the CsCl-type CoFe (110) surface (11.9 Å thick film) was studied in DFT (LDA), where its total magnetic moment per atom equals 2.20 Bohr magnetons per atom.
the CoNi2Cu (110) surface in Pmm2 (6.0 Å thick film) was studied in WC, where its total magnetic moment per atom equals 0.77 Bohr magnetons per atom.
Within DFT-PBE, CrGeTe2 in P-3m1 is found to have a total magnetic moment per atom of 1.00 Bohr magnetons per atom.
the L10 NiPt (110) surface (9.5 Å thick film) was studied in vdW-DF-cx, where its total magnetic moment per atom equals 0.55 Bohr magnetons per atom.